{"compound": "MnRh2Al3", "space_group": "P4/mmm", "system": "on the lattice of MnCo2Al3", "method": "AM05", "electronic density of states near the Fermi level (within about 0.2 eV) [states/eV per atom]": 0.468, "spin polarization near the Fermi level [%]": -65.78, "maximum local spin moment [μ_B]": 1.474}
{"compound": "Ir2Au", "space_group": "Fd-3m", "method": "PBEsol", "total magnetic moment per atom [μB per atom]": 0.13}
{"compound": "Zn5STe4", "space_group": "R3m", "system": "+1.12% shear strain between [11-20] and [0001]", "method": "Stillinger-Weber (force field)", "remark": "without LO-TO splitting", "ω_max(Γ) [cm-1]": 399}
{"compound": "Ta5NbN6", "space_group": "P-6", "method": "PET-OMAD-S (machine-learned potential)", "remark": "without LO-TO splitting", "ω_max(Γ) [cm-1]": 705}